Calculated properties

r2SCAN+rVV10 gives the band of the Si-H stretch of SiH bonded to three Si (one mode per cell) at the reacting site after the step Si2H5* → SiH* + SiH4(g) (at two bonded surface atoms (Si-Si2H5 and Si-H)) on otherwise hydrogen-terminated Si(110) surface (1.3 nm² supercell) (remark: the product may have lower forms) a d$_{avg}$ of the bonds involved in the stretching mode of 1.487 angstrom and a k$_{∥}$ (Cartesian, interatomic, along the bond) of 16.3 eV/Å².

rev-vdW-DF2 gives the band of the antisymmetric C-H stretch of CH3 bonded to N (the lower in wavenumber of 2 such; one mode per cell) at the reacting site after the step O-H* + SiMe2(NMe2)2 → O-SiMe(NMe2)2* + CH4 on amorphous SiO$_{2}$ surface model (OH coverage = 4.1 nm⁻²) (1.5 nm² supercell) (remark: one small patch, and a learned potential made the glass; the product may have lower forms) a d$_{avg}$ of the bonds involved in the stretching mode of 1.104 angstrom.